First-principles data

We ran LDA on wurtzite GaN with Li on 12.5% of the cation sites and Ti on 25% of the cation sites (stress-free, one quasi-random Ga30Ti12Li6N48 cell) (remark: not checked against measurements) and found that its lattice constant a is 3.204 Å and its cell parameter c is 5.043 Å. We ran HSE06 on Hf₀.₅Zr₀.₅O₂ with the monoclinic P21/c structure and dual cation substitution by Lu (12.5%) and Ta (12.5%) (zero pressure, one Hf₁₂Zr₁₂Lu₄Ta₄O₆₄ SQS) (remark: not checked against measurements) and found that its shortest axis of the pseudocubic unit cell is 5.141 Å, its intermediate-length cell edge in the pseudocubic setting is 5.191 Å and its longest pseudocubic lattice constant is 5.317 Å.